Relaxed structures from a DFT study of interstitial W in InAlP2 (P-4m2)

They can include metastable forms and reference structures, such as a clean host or a free molecule. Learned potentials proposed many of the starting structures, and made any amorphous part.

A periodic cell (Al12In12P24W, charge -1, atomic moments summing to 0.8 μB), relaxed in r2SCAN with forces of up to 0.19 eV/Å left:
49
Lattice="-4.0164 -8.0328 -5.6938 4.0164 -8.0328 5.6938 -8.0328 4.0164 5.6938" pbc="T T T"
P -3.864 -6.166 -3.883
Al -5.968 -6.092 -2.78
Al -1.957 -10.247 -2.587
Al -1.986 -5.786 -2.545
P -6.084 -4.037 -1.513
P -6.094 -8.024 -1.425
P -1.96 -7.978 -1.447
P -1.961 -12.192 -1.328
P -2.031 -3.848 -1.268
In -8.391 -4.052 -0.445
In -4.015 -7.95 0.001
In -8.17 -7.879 0.043
In -4.05 -12.089 0.118
In 0.043 -8.04 0.111
In 0.093 -12.222 0.19
In -4.144 -3.993 0.153
In 0.041 -3.883 0.223
P -3.946 -9.973 1.511
P 0.03 -10.092 1.621
P -4.053 -6.032 1.66
P -0.017 -6.011 1.658
P -8.133 -5.927 1.692
W -10.045 -4.052 1.694
P -8.194 -2.154 1.711
P -4.061 -1.993 1.689
P 0.117 -1.889 1.807
Al -6.059 -9.921 2.592
Al -1.99 -10.057 2.881
Al -6.099 -6.033 2.922
Al -2.03 -6.047 2.949
Al 2.009 -6.035 2.906
Al -6.129 -2.049 2.926
Al -1.995 -1.973 2.943
P -6.044 -12.098 3.312
P -6.072 -8.122 4.13
P -1.982 -8.087 4.216
P 2.104 -8.06 4.151
P -6.035 -4.041 4.217
P -2 -4.025 4.209
P -6.135 0.023 4.16
In -7.682 -12.03 5.276
In -4.08 -8.268 5.697
In 0.1 -8.128 5.705
In -4.02 -4.042 5.745
P -4.1 -6.178 7.134
P 0.085 -6.142 7.237
P -4.126 -1.933 7.164
Al -2.044 -6.231 8.295
Al -5.991 -6.047 8.58

A periodic cell (Al12In12P24W, charge +3, atomic moments summing to 2.4 μB), relaxed in r2SCAN:
49
Lattice="-4.0164 -8.0328 -5.6938 4.0164 -8.0328 5.6938 -8.0328 4.0164 5.6938" pbc="T T T"
Al -6.042 -6.015 -2.874
Al -1.976 -10.043 -2.767
Al -1.992 -5.979 -2.788
P -6.206 -8.022 -1.61
P -2 -12.058 -1.53
P -2.01 -3.974 -1.543
P -1.972 -8.008 -1.393
P -6.017 -4.138 -1.416
In -4.256 -8.039 -0.187
In -0.029 -12.052 0.045
In -11.997 -3.988 0.02
In -3.945 -4.041 0.044
In -0.027 -3.98 0.023
In -3.924 -12 0.075
In -8.069 -4.016 0.072
W -1.994 -8.016 1.512
P -4.005 -2 1.529
P 0.015 -14.049 1.608
P -0.077 -9.951 1.592
P -3.905 -9.934 1.632
P -3.875 -6.114 1.603
P -0.07 -6.084 1.579
P -8.004 -6.001 1.627
P -8.022 -2.007 1.598
P 0.046 -1.978 1.596
Al -1.997 -1.986 2.806
Al -5.993 -1.95 2.833
Al -6.013 -9.984 2.918
Al 2.011 -9.986 2.884
Al -5.97 -6.085 2.864
Al 2.016 -6.043 2.89
Al -1.972 -10.215 3.061
Al -1.96 -5.83 3.058
P -5.803 -4.006 4.049
P -5.987 -12.02 4.145
P -1.996 -8.03 4.133
P -6.032 -8.006 4.218
P 2.051 -8.013 4.174
P -6.05 0.007 4.178
P -1.951 -3.868 4.263
In -7.733 -4.014 5.518
In 0.073 -8.002 5.702
In -4.047 -8.027 5.751
In -3.951 -3.98 5.803
In -4.109 0.032 5.779
P -4.021 -6.013 7.274
P -0.031 -5.998 7.258
P -4.004 -1.968 7.302
Al -2.025 -6.009 8.588

A periodic cell (Al12In12P24W, charge -1, atomic moments summing to 0.7 μB), relaxed in r2SCAN with forces of up to 0.17 eV/Å left:
49
Lattice="-4.0164 -8.0328 -5.6938 4.0164 -8.0328 5.6938 -8.0328 4.0164 5.6938" pbc="T T T"
Al -2.092 -10.007 -2.809
Al -2.097 -6.033 -2.808
Al -6.008 -5.887 -2.621
P -2.052 -12.081 -1.583
P -6.019 -8.051 -1.461
P -2.026 -8.022 -1.507
P -2.096 -3.978 -1.545
P -6.033 -3.922 -1.365
In -0.06 -12.189 -0.012
In -8.053 -7.965 0.008
In -0.009 -8.027 0.012
In -0.115 -3.871 0.041
In -3.949 -12.178 0.124
In -4.003 -8.018 0.061
In -8.103 -3.982 0.113
In -3.984 -3.87 0.172
P -0.062 -10.117 1.465
P -0.077 -5.964 1.488
P -0.117 -14.13 1.646
P -3.998 -10.072 1.573
P -8.074 -6.013 1.629
P -4.031 -5.993 1.612
W -2.017 0.028 1.648
P -8.062 -1.977 1.651
P -0.112 -1.896 1.656
P -3.91 -1.879 1.764
Al -6.007 -10.036 2.848
Al -2 -10.082 2.853
Al -6.043 -6.023 2.902
Al -2.016 -6.036 2.872
Al -6.004 -1.952 2.914
Al -1.986 -2.125 3.092
P 1.986 -8.044 3.651
P -6.021 -12.057 4.138
P -2.003 -8.068 4.122
P -6.023 -8.057 4.172
P -6.02 -4.006 4.174
P -6.092 0.029 4.237
P -1.971 -4.135 4.285
In 0.13 -8.028 5.408
In -3.988 -8.079 5.709
In -4.033 -4.03 5.749
P -3.98 -6.077 7.237
P -3.978 -1.961 7.219
P 0.102 -6.125 7.412
Al -6.063 -6.134 8.377
Al -6.055 -1.916 8.367
Al -1.967 -6.079 8.561
In -4.171 -4.02 11.076

A periodic cell (Al12In12P24W, charge +3, atomic moments summing to 2.4 μB), relaxed in r2SCAN with forces of up to 0.13 eV/Å left:
49
Lattice="-4.0164 -8.0328 -5.6938 4.0164 -8.0328 5.6938 -8.0328 4.0164 5.6938" pbc="T T T"
Al -6.008 -6.102 -2.856
Al -2.017 -10.228 -2.664
Al -1.999 -5.858 -2.668
P -5.833 -4.023 -1.674
P -2.034 -8.048 -1.591
P -2.038 -12.185 -1.451
P -6.068 -8.027 -1.506
P -1.982 -3.89 -1.469
In -7.752 -4.032 -0.195
In -4.083 -8.047 0.028
In -3.976 -3.997 0.077
P -0.028 -10.051 1.498
P -4.055 -6.031 1.549
P -0.07 -6.018 1.531
W -10.062 -4.023 1.461
P 0.1 -14.163 1.573
P -4.042 -10.06 1.572
P -8.146 -5.955 1.563
P -8.133 -2.084 1.552
P -4.039 -1.986 1.576
P 0.073 -1.919 1.599
Al -2.012 -9.998 2.806
Al 1.95 -6.032 2.789
Al -6.042 -10.014 2.885
Al -6.057 -5.991 2.854
Al -2.061 -6.028 2.865
Al -6.049 -2.048 2.864
Al -2.034 -1.973 2.891
P -6.065 -8.007 4.126
P 1.784 -8.04 4.053
P -6.015 -4.019 4.146
P -2.009 -4.008 4.12
P -6.05 -0.029 4.136
P -2.073 -8.042 4.152
P -6.022 -12.042 4.289
In 3.729 -8.051 5.478
In -8.003 -8.075 5.708
In -4.081 -8.011 5.693
In -7.996 -4.007 5.669
In -4.001 -4.006 5.69
In -0.071 -4.034 5.737
In -7.977 0.029 5.736
In -4.077 -0.024 5.712
In -0.133 -8.016 5.751
P -4.003 -6.011 7.267
P -0.007 -6.017 7.292
P -4.035 -2.018 7.28
Al -6.052 -6.019 8.468
Al -2.008 -6.042 8.6

A periodic cell (Al24In24P48W, charge +4, atomic moments summing to 1.5 μB), relaxed in r2SCAN with forces of up to 0.14 eV/Å left:
97
Lattice="0 8.0328 11.3876 8.0328 -12.0491 0 8.0328 12.0491 0" pbc="T T T"
In 8.043 -0.001 0.007
In 12.03 0.003 0
In 8.04 4.01 0.006
P 4.066 -2.015 1.518
P 8.037 -2.013 1.548
P 12.017 -2.009 1.529
P 4.069 2.018 1.512
P 12.016 2.013 1.529
P 4.025 6.023 1.54
P 12.056 6.02 1.541
P 8.021 -10.035 1.568
P 8.041 -6.043 1.556
P 8.039 2.008 1.55
P 8.039 6.038 1.566
P 8.013 10.046 1.57
Al 6.018 -6.016 2.832
Al 10.062 -6.012 2.831
Al 2.14 2.135 2.823
Al 13.942 2.129 2.849
Al 6.015 6.012 2.84
Al 10.061 6.01 2.837
Al 5.909 9.922 2.848
Al 10.171 9.924 2.831
W 8.065 12.057 2.839
Al 6.047 -2.026 2.851
Al 10.025 -2.027 2.85
Al 6.048 2.029 2.851
Al 10.026 2.027 2.853
P 6.042 -4.023 4.132
P 10.038 -4.023 4.135
P 2.024 0.003 4.102
P 6.022 0.002 4.119
P 10.039 -0.001 4.118
P 14.065 0.003 4.121
P 6.047 4.02 4.14
P 10.032 4.02 4.139
P 2.025 4.049 4.156
P 14.055 4.055 4.165
P 6.024 7.996 4.166
P 10.048 8.002 4.154
In 8.041 -8.005 5.683
In 8.038 -4.019 5.682
In 8.033 0.004 5.694
In 4.056 4.041 5.687
In 8.04 4.02 5.702
In 12.025 4.044 5.684
In 3.996 8.008 5.688
In 8.038 8.004 5.695
In 12.08 8.01 5.68
In 4.188 0.006 5.83
In 11.874 0.002 5.82
In 7.98 12.053 5.925
P 8.04 -6.017 7.237
P 8.039 -2.013 7.224
P 8.041 2.006 7.234
P 12.069 2.05 7.244
P 4.036 6.023 7.245
P 8.041 6.019 7.248
P 12.04 6.026 7.24
P 4.043 10.005 7.241
P 12.036 10.003 7.24
P 4.018 2.051 7.253
P 8.043 9.981 7.278
P 8.047 14.127 7.278
Al 6.036 -2.004 8.502
Al 10.041 -2.002 8.502
Al 6.047 2.026 8.535
Al 10.041 2.028 8.525
Al 2.022 6.016 8.499
Al 6.039 6.026 8.54
Al 10.04 6.027 8.543
Al 14.054 6.016 8.494
Al 6.026 10.036 8.571
Al 10.054 10.037 8.575
Al 6.02 14.056 8.557
Al 10.063 14.051 8.563
P 5.996 -0.012 9.807
P 10.09 -0.006 9.799
P 2.063 4.034 9.822
P 6.047 4.018 9.83
P 10.041 4.015 9.829
P 14.026 4.037 9.824
P 2.082 8.034 9.794
P 6.047 8.027 9.838
P 10.041 8.029 9.842
P 13.997 8.032 9.788
P 6.046 12.053 9.831
P 10.041 12.05 9.84
In 8.037 -4.015 11.143
In 8.047 0.17 11.222
In 8.048 15.896 11.238
In 4.059 3.992 11.378
In 8.044 4.023 11.384
In 12.028 4.002 11.383
In 4.058 8.033 11.381
In 4.043 12.074 11.369
In 12.043 12.064 11.38

A periodic cell (Al24In24P48W, charge +2, atomic moments summing to 1.6 μB), relaxed in r2SCAN:
97
Lattice="0 8.0328 11.3876 8.0328 -12.0491 0 8.0328 12.0491 0" pbc="T T T"
In 8.066 -8.082 0.009
In 8.048 -4.043 0
In 12.054 -4.036 0
In 8.109 -0.007 0.034
In 11.973 -0.004 0.037
In 3.994 3.979 0.007
In 8.045 4.017 0.006
In 12.053 4.012 0.005
In 8.073 8.045 0.002
P 8.04 -6.063 1.544
P 8.043 -2.031 1.549
W 2.006 -0.007 1.463
P 4.025 5.993 1.546
P 8.036 6.037 1.549
P 8.09 10.12 1.549
P 8.134 -10.154 1.561
P 4.005 -1.984 1.559
P 12.063 -2.026 1.553
P 3.925 1.913 1.567
P 8.022 2.007 1.557
P 12.076 2.008 1.56
P 12.065 6.027 1.551
Al 6.039 -6.042 2.846
Al 10.047 -5.987 2.831
Al 10.047 1.997 2.847
Al 6.027 6.014 2.844
Al 10.049 5.993 2.829
Al 6.047 -2.003 2.859
Al 10.05 -2.014 2.855
Al 6.009 1.965 2.857
Al 14.089 1.961 2.86
Al 10.082 9.923 2.933
Al 6.031 10.062 2.853
Al 2.013 2.175 3.009
P 6.037 -4.025 4.128
P 10.05 -4.009 4.149
P 2.006 0.031 4.095
P 10.051 -0.007 4.142
P 6.012 3.994 4.126
P 10.05 3.997 4.126
P 14.09 3.99 4.128
P 6.035 8.036 4.123
P 6.058 -0.017 4.155
P 14.038 -0.016 4.166
P 2.015 4.132 4.234
P 10.046 7.962 4.185
In 8.038 -4.016 5.692
In 4.045 0.004 5.663
In 8.069 -0.013 5.719
In 12.027 -0.017 5.728
In 4.059 4.028 5.747
In 8.038 3.985 5.664
In 12.061 3.98 5.663
In 16.043 4.031 5.749
In 4.029 8.033 5.688
In 8.012 8.024 5.705
In 12.086 8.019 5.702
In 8.013 12.065 5.678
P 4.026 1.988 7.242
P 8.036 2.003 7.245
P 8.045 5.993 7.215
P 12.051 5.988 7.213
P 8.048 10.054 7.216
P 12.034 10.053 7.209
P 8.05 -5.999 7.279
P 8.05 -2.028 7.266
P 12.064 2.002 7.252
P 4.02 6.048 7.276
P 4.004 10.014 7.273
P 8.036 14.044 7.254
Al 6.006 -1.958 8.491
Al 6.035 1.987 8.549
Al 10.047 2.014 8.531
Al 6.054 5.969 8.509
Al 10.047 6 8.522
Al 14.041 5.972 8.504
Al 6.04 10.09 8.504
Al 10.041 10.052 8.53
Al 10.05 14.036 8.535
Al 10.039 -2.02 8.595
Al 2.02 6.025 8.598
Al 6.029 14.046 8.561
P 6.201 8.032 9.732
P 13.869 8.035 9.72
P 10.046 0.002 9.83
P 2.028 3.999 9.834
P 6.035 3.999 9.845
P 10.051 4.008 9.834
P 10.042 8.025 9.798
P 10.049 12.042 9.84
P 6.041 -0.015 9.859
P 14.077 4.013 9.856
P 6.022 12.039 9.864
P 2.01 8.031 9.999
In 4.297 7.974 11.239
In 15.788 8.008 11.195
In 4.021 4.005 11.381

A periodic cell (Al24In24P48W), relaxed in r2SCAN:
97
Lattice="0 8.0328 11.3876 8.0328 -12.0491 0 8.0328 12.0491 0" pbc="T T T"
In 8.058 -8.093 0.035
In 3.995 -3.973 0.03
In 8.031 -4.033 0.012
In 12.059 -4.032 0.011
In 8.089 -0.007 0.038
In 12.002 -0.005 0.038
In 4.001 3.959 0.03
In 8.033 4.02 0.009
In 12.056 4.02 0.008
In 8.061 8.079 0.032
W 2.011 -0.001 1.47
P 8.078 -10.099 1.603
P 8.039 -6.05 1.554
P 3.972 -1.968 1.598
P 8.031 -2.023 1.566
P 12.051 -2.021 1.565
P 3.971 1.955 1.602
P 8.032 2.008 1.564
P 12.054 2.01 1.564
P 4.016 5.999 1.551
P 8.037 6.034 1.552
P 12.05 6.034 1.55
P 8.075 10.088 1.599
Al 6.026 -6.032 2.845
Al 6.025 6.018 2.846
Al 10.043 5.998 2.849
Al 10.044 -6.016 2.854
Al 6.004 -1.991 2.852
Al 10.041 -2.014 2.865
Al 6.006 1.979 2.852
Al 10.041 1.997 2.859
Al 14.079 1.978 2.853
Al 2.007 2.099 2.931
Al 10.038 9.945 2.929
Al 6.042 10.059 2.853
P 6.031 -4.018 4.132
P 2.007 -0.007 4.097
P 6.023 4.004 4.132
P 10.045 3.997 4.147
P 14.067 4.005 4.133
P 6.023 8.032 4.134
P 10.046 -4.017 4.155
P 6.054 -0.006 4.156
P 10.045 -0.006 4.156
P 14.033 -0.007 4.156
P 2.014 4.066 4.206
P 10.045 7.968 4.193
In 4.017 0.011 5.65
In 8.031 -4.019 5.697
In 8.046 -0.005 5.719
In 12.044 -0.006 5.72
In 4.042 4.014 5.725
In 8.031 3.994 5.684
In 12.059 3.995 5.684
In 4.025 8.03 5.701
In 8.014 8.025 5.708
In 12.075 8.026 5.708
In 8.033 12.061 5.655
In 8.017 16.063 5.723
P 8.041 6.001 7.237
P 12.046 6.003 7.239
P 8.045 10.055 7.228
P 12.038 10.057 7.226
P 8.037 -6.019 7.264
P 8.044 -2.021 7.262
P 4.02 1.988 7.253
P 8.038 2.006 7.262
P 12.046 2.007 7.261
P 4.017 6.028 7.268
P 4.007 10.03 7.265
P 8.032 14.04 7.255
Al 6.01 -1.972 8.512
Al 6.039 5.979 8.525
Al 10.042 6.003 8.546
Al 14.047 5.981 8.524
Al 6.039 10.078 8.513
Al 10.04 10.053 8.54
Al 10.042 14.052 8.547
Al 10.041 -2.029 8.586
Al 6.024 1.999 8.558
Al 10.041 2.001 8.562
Al 2.009 6.029 8.579
Al 6.026 14.051 8.556
P 10.044 -0.011 9.848
P 2.011 4.01 9.84
P 6.155 8.03 9.767
P 10.046 8.03 9.819
P 13.938 8.031 9.767
P 10.044 12.049 9.85
P 6.041 -0.008 9.857
P 6.015 4.006 9.858
P 10.044 4.007 9.856
P 14.077 4.009 9.859
P 2.012 8.022 9.898
P 6.018 12.045 9.855
In 4.215 8.026 11.254
In 15.877 8.028 11.251

A periodic cell (Al24In24P48W, charge -2), relaxed in r2SCAN:
97
Lattice="0 8.0328 11.3876 8.0328 -12.0491 0 8.0328 12.0491 0" pbc="T T T"
In 3.954 -0.024 0.03
In 8.06 -0.016 0.029
In 16.05 -0.003 0.008
In 4.009 4.003 -0.001
In 8.018 4.005 0.001
P 8.099 -9.951 1.432
P 11.941 -2.08 1.447
P 11.957 2.091 1.434
P 8.109 9.96 1.456
P 8.02 -5.998 1.56
P 4 -2.028 1.578
P 8.019 -2.023 1.575
P 4.001 1.994 1.566
P 8.02 1.999 1.57
P 3.983 6.007 1.566
P 8.037 6.003 1.573
P 12.031 6.048 1.562
Al 6.007 9.874 2.55
Al 14.043 2.168 2.551
Al 1.993 2.029 2.838
Al 10.029 2.024 2.843
Al 6.009 -6.024 2.862
Al 10.021 -6.019 2.882
Al 6.009 -2.013 2.864
Al 10.025 -2.034 2.856
Al 6.008 1.992 2.857
Al 6.006 6.035 2.852
Al 10.03 6.03 2.887
Al 10.027 10.017 2.859
P 14.064 -0.004 3.216
P 10.097 -0.004 4.123
P 6.012 4.017 4.137
P 14.046 3.986 4.104
P 6.009 8.067 4.112
P 9.964 12.05 4.125
P 6.014 -4.02 4.164
P 10.056 -4.012 4.188
P 6.013 -0.013 4.166
P 1.965 4.014 4.168
P 10.066 4.01 4.168
P 9.999 8.037 4.19
In 12.411 -0.009 5.191
In 7.656 12.041 5.21
In 8.03 -4.029 5.717
In 3.951 -0.01 5.689
In 8.076 -0.009 5.689
In 3.995 4.037 5.689
In 8.03 4.035 5.686
In 12.027 8.021 5.715
In 7.975 15.931 5.748
In 12.089 3.888 5.753
In 4.053 8.172 5.764
In 7.968 8.173 5.761
P 8.013 -6.07 7.233
P 3.987 2.008 7.221
P 8.031 2.01 7.221
P 12.045 5.985 7.236
P 4.013 6.06 7.224
P 8.007 6.062 7.221
P 8.037 -2.007 7.26
P 12.13 1.895 7.317
P 12.009 10.04 7.26
P 4.094 10.156 7.347
P 7.907 10.157 7.344
W 6.001 12.051 7.293
P 7.916 13.941 7.317
Al 6.007 -1.987 8.533
Al 10.093 -1.989 8.527
Al 6.008 2.003 8.499
Al 10.089 1.977 8.47
Al 2 6.029 8.52
Al 6.01 6.002 8.54
Al 10.02 6.029 8.519
Al 9.947 10.063 8.524
Al 9.961 14.029 8.473
Al 14.046 6.043 8.551
Al 5.999 9.893 8.694
Al 6.005 14.204 8.665
P 6.015 0.028 9.82
P 10.059 0.02 9.803
P 2.045 3.991 9.766
P 6.013 3.989 9.821
P 9.979 3.989 9.763
P 1.985 8.033 9.816
P 10.028 8.034 9.812
P 14.048 8.059 9.831
P 10.004 12.071 9.808
P 14.048 4.102 9.939
P 6.018 12.045 9.877
P 6.009 7.92 9.951
In 8.072 0.088 11.317
In 11.946 3.945 11.335
In 11.996 12.133 11.319
In 8.114 15.992 11.34
In 4.004 4.024 11.377
In 8.02 4.028 11.376
In 12.036 8.034 11.379

A periodic cell (Al24In24P48W, charge +1, atomic moments summing to 0.8 μB), relaxed in r2SCAN with forces of up to 0.10 eV/Å left:
97
Lattice="0 8.0328 11.3876 8.0328 -12.0491 0 8.0328 12.0491 0" pbc="T T T"
In 8.075 -8.101 0.014
In 4.023 -4.001 0
In 8.089 -0.001 0.025
In 11.975 0.002 0.032
In 4.021 3.999 0.001
In 8.049 4.032 -0.001
In 8.071 8.096 0.008
W 2.006 -0.005 1.45
P 8.122 -10.172 1.544
P 8.043 -6.064 1.538
P 8.047 -2.025 1.549
P 4.03 6.015 1.542
P 12.065 6.032 1.542
P 8.039 6.059 1.535
P 8.12 10.159 1.544
P 3.992 -1.994 1.581
P 12.08 -2.015 1.555
P 3.992 1.995 1.59
P 8.043 2.02 1.551
P 12.083 2.015 1.557
Al 6.039 -6.037 2.84
Al 10.049 -6.004 2.832
Al 10.059 2 2.845
Al 14.105 1.965 2.846
Al 6.035 6.029 2.84
Al 10.048 5.997 2.822
Al 6.07 10.074 2.844
Al 6.033 -1.994 2.85
Al 10.059 -2.015 2.851
Al 6.034 1.992 2.856
Al 2.062 2.098 2.965
Al 10.098 9.945 2.965
P 6.038 -4.02 4.125
P 10.053 -4.015 4.144
P 1.994 -0.005 4.117
P 6.065 -0.003 4.148
P 10.058 -0.007 4.141
P 6.028 4.016 4.13
P 10.049 4.002 4.126
P 14.087 3.991 4.119
P 6.039 8.049 4.122
P 14.052 -0.007 4.166
P 2.004 4.082 4.196
P 10.035 7.958 4.184
In 4.033 0.022 5.644
In 8.039 -4.014 5.689
In 8.069 -0.009 5.713
In 12.041 -0.014 5.72
In 4.042 4.028 5.717
In 8.041 4.001 5.674
In 12.064 3.987 5.66
In 16.053 4.027 5.729
In 4.033 8.037 5.686
In 8.013 8.023 5.709
In 12.079 8.028 5.693
In 8.028 12.057 5.687
P 4.028 2.001 7.238
P 8.044 2.007 7.245
P 12.064 2.006 7.248
P 8.039 6 7.229
P 12.043 5.996 7.206
P 8.044 10.047 7.228
P 12.031 10.064 7.197
P 8.044 -6.004 7.264
P 8.05 -2.023 7.26
P 4.013 6.042 7.26
P 4.006 10.022 7.266
P 8.044 14.052 7.251
Al 6.002 -1.957 8.482
Al 6.036 1.995 8.543
Al 10.051 2.012 8.537
Al 6.036 5.978 8.513
Al 10.046 6.007 8.525
Al 14.038 5.975 8.496
Al 6.037 10.08 8.509
Al 10.045 10.051 8.528
Al 10.054 14.049 8.537
Al 6.037 14.056 8.55
Al 10.04 -2.027 8.596
Al 2.011 6.032 8.587
P 13.864 8.037 9.71
P 6.052 -0.011 9.848
P 10.059 0.001 9.836
P 2.028 4.01 9.833
P 6.032 4.002 9.841
P 10.052 4.013 9.835
P 14.08 4.018 9.846
P 6.147 8.03 9.757
P 10.035 8.028 9.803
P 6.035 12.048 9.844
P 10.055 12.046 9.832
P 1.981 8.025 9.957
In 15.801 8.029 11.169
In 4.243 8.038 11.28
In 8.045 3.994 11.386
In 12.062 4.013 11.384
In 12.064 12.051 11.383

A periodic cell (Al24In24P48W, charge +3, atomic moments summing to 2.1 μB), relaxed in r2SCAN:
97
Lattice="0 8.0328 11.3876 8.0328 -12.0491 0 8.0328 12.0491 0" pbc="T T T"
In 4.045 -4.025 0.017
In 8.039 -4.021 0
In 12.029 -4.023 0.017
In 4.034 0.007 0.024
In 8.036 0.01 0.018
In 12.037 0.01 0.023
In 4.036 4.038 0.013
In 8.036 4.031 0.014
In 12.037 4.037 0.014
P 8.033 -2.015 1.547
P 8.027 -9.928 1.609
P 8.038 -6.05 1.558
P 4.039 -2.005 1.558
P 12.026 -2.002 1.555
P 4.043 2.019 1.556
P 8.035 2.025 1.556
P 12.024 2.019 1.557
P 4.021 6.029 1.563
P 12.052 6.029 1.564
P 8.035 6.058 1.568
P 8.02 9.945 1.61
Al 6.022 -6.014 2.848
Al 10.05 -6.01 2.85
Al 2.084 2.158 2.837
Al 10.111 9.902 2.837
W 8.068 12.05 2.792
Al 6.045 -2.023 2.858
Al 10.019 -2.022 2.856
Al 6.045 2.037 2.863
Al 10.022 2.036 2.864
Al 13.977 2.142 2.851
Al 6.019 6.022 2.855
Al 10.049 6.02 2.854
Al 5.941 9.92 2.857
P 6.037 -4.019 4.147
P 10.036 -4.016 4.149
P 6.049 0.005 4.118
P 10.027 0.004 4.12
P 14.084 0.012 4.136
P 1.99 0.011 4.158
P 6.042 4.03 4.155
P 10.034 4.03 4.156
P 2.024 4.065 4.191
P 14.052 4.062 4.188
P 6.017 7.999 4.191
P 10.052 7.997 4.191
In 8.036 -7.994 5.711
In 8.036 -4.011 5.698
In 8.037 0.008 5.707
In 8.037 4.028 5.716
In 4.052 4.051 5.71
In 12.026 4.052 5.708
In 3.992 8.014 5.71
In 8.034 8.007 5.719
In 12.08 8.015 5.706
In 4.157 0.003 5.758
In 11.919 0.003 5.757
In 8.017 12.056 5.91
P 8.036 -2.006 7.243
P 4.01 2.03 7.238
P 8.037 2.011 7.249
P 12.062 2.032 7.236
P 4.036 10.028 7.245
P 12.036 10.028 7.242
P 8.035 -6.003 7.263
P 4.029 6.033 7.272
P 8.036 6.022 7.272
P 12.043 6.035 7.27
P 8.034 9.992 7.291
P 8.034 14.124 7.29
Al 6.027 -1.999 8.522
Al 10.042 -1.999 8.522
Al 6.027 2.024 8.535
Al 10.046 2.025 8.533
Al 2.014 6.027 8.532
Al 14.055 6.028 8.532
Al 6.031 6.033 8.566
Al 10.038 6.034 8.565
Al 6.017 10.041 8.581
Al 10.051 10.044 8.577
Al 6.007 14.058 8.561
Al 10.06 14.057 8.561
P 5.983 0 9.817
P 10.09 0 9.815
P 2.056 4.031 9.834
P 6.03 4.016 9.843
P 10.046 4.016 9.841
P 14.018 4.032 9.833
P 2.053 8.043 9.831
P 14.023 8.043 9.834
P 6.033 12.058 9.848
P 10.041 12.059 9.849
P 6.028 8.037 9.862
P 10.044 8.04 9.859
In 8.037 0.133 11.239
In 8.039 -3.98 11.251
In 8.036 15.954 11.261

A periodic cell (Al12In12P24W, charge +2, atomic moments summing to 1.4 μB), relaxed in r2SCAN:
49
Lattice="-4.0164 -8.0328 -5.6938 4.0164 -8.0328 5.6938 -8.0328 4.0164 5.6938" pbc="T T T"
Al -6.022 -6.026 -2.818
P -2.091 -12.041 -1.585
P -5.987 -4.013 -1.56
P -2.021 -4.015 -1.614
P -6.042 -7.973 -1.458
P -2.016 -7.995 -1.547
In -8.064 -7.993 0.04
In -3.998 -8.024 0.017
In -7.999 -4 -0.026
In -3.979 -4.02 -0.002
In -3.985 -12.031 0.18
P -0.033 -14.09 1.528
P -0.033 -9.983 1.533
P -8.044 -2.023 1.546
P -4.003 -2.007 1.527
P -4.02 -9.985 1.604
P -8.038 -5.985 1.551
P -4.024 -6.022 1.552
P -0.078 -6.252 1.676
P -0.071 -1.762 1.675
W 0.094 -4.007 2.476
Al -6.026 -6.019 2.829
Al -9.998 -5.926 2.83
Al -10.047 -2.012 2.804
Al -6.012 -2.007 2.778
Al -6.037 -10.022 2.86
Al -2.011 -10.029 2.88
Al -2.101 -6.15 2.903
Al -2.094 -1.866 2.902
P -5.935 0.003 4.043
P -5.979 -12.048 4.099
P 1.992 -8.059 4.134
P -6.063 -8.016 4.136
P -5.948 -3.997 4.086
P -1.886 -4.009 4.075
P -2.053 -8.076 4.23
In -7.952 0.007 5.461
In -7.978 -4.04 5.559
In -4.072 -8.047 5.727
In 0.003 -8.032 5.693
In -4.004 -4.011 5.704
In -7.965 -8.017 5.774
P -4.012 -6.016 7.23
P -4.004 -1.995 7.232
P 0.015 -6.059 7.265
Al -6.03 -6.015 8.497
Al -2.005 -6.01 8.505
Al -5.981 -2.089 8.517
In -3.988 -3.97 11.257
